Computed values

* HgAl2S4 in I-4: PW91 calculated band-gap energy 2.24 eV
* hexagonal PtSn, at 6 GPa: PBEsol elastic stiffness constant C13 121.8 GPa, elastic stiffness constant C33 354.1 GPa, elastic stiffness constant C44 78.28 GPa, ν_VRH 0.373, aggregate compressional wave velocity VP 4.253 km s⁻¹, polycrystalline transverse sound velocity 1.912 km s⁻¹
* Ga1 In1 P2 in R3̄m, No. 166: PBEsol atomic volume 18.4 Å³ per atom
* T2-MgAl₂C₂, -2% uniaxial strain along [11-20]: HSE06@PBE calculated smallest valence-to-conduction band gap at the same k-point 3.810 eV
* B2 CuPd in Pm3̄m, No. 221: optB86b-vdW (remark: doubtful) electronic density of states near the Fermi level (within about 0.2 eV) 0.677 states/eV per atom
* C2 Ta1 Ti1 in P4/mmm, No. 123: PET-OMAD-S (machine-learned potential) bulk modulus B 271 GPa
* cubic Na₃Sb in Fm3̄m, No. 225: PBEsol calculated smallest valence-to-conduction band gap at the same k-point 0.488 eV [experiment: Na3Sb (α, P63/mmc): band gap 1.1 eV]
* Mo1 P3 Ta1 V1 in P6̄, No. 174: PBE+rVV10L atomic volume 14.5 Å³ per atom
* BN in F-43m, +1% biaxial strain in the (110) plane: PBE+D3 me* 0.39 m_e
* rocksalt TaC, +1.6% biaxial strain in the (001) plane: LDA (remark: without LO-TO splitting) highest optical phonon frequency at Γ 590 cm-1
* antiperovskite MgCNi₃, -3.6% biaxial strain in the (001) plane: PBEsol atomic volume 10.2 Å³ per atom
* Ca1 F3 Li1 in Pm3̄m, No. 221: PBEsol E_f -3.40 eV per atom